Calculated properties

r²SCAN gives Sc$_{5}$TaIr$_{6}$ (space group Immm, #71) a V$_{zz}$(Ta) of -4.15 ×10²¹ V/m², a Ta-site field-gradient asymmetry parameter of 0.47, a Ta quadrupolar coupling magnitude of 318 MHz and a highest Ta NQR frequency of 66.7 MHz.
r²SCAN predicts that Sr$_{3}$CaAl$_{8}$ (space group P3m1, #156) has a reflectance at 450 nm of 57 %, a reflectance at 550 nm of 56 %, a reflectance at 633 nm of 57 % and a reflectance at 650 nm of 58 %.